{"compound": "YScO2", "space_group": "R-3m", "system": "temperature: 1800", "method": "PET-MAD corrected by r2SCAN, by classical dynamics at 300 K", "linear thermal expansion at 300 K in dynamics under a potential corrected by DFT [10⁻⁶/K]": 8.8}